DFT results

- Σ17 (530)[001] symmetric tilt GB of CsCl-type RuAl: r2SCAN (remark: may depend on the cell's size) radius of the largest interstitial hole, to the nearest nucleus 2.10 Å
- Σ7 (41-50)[0001] symmetric tilt grain boundary in hcp Zr: r2SCAN (remark: r2SCAN puts another bulk phase lower; a lower structure may exist; may depend on the cell's size; the boundary is a wide layer) radius of the largest interstitial hole, to the nearest nucleus 2.23 Å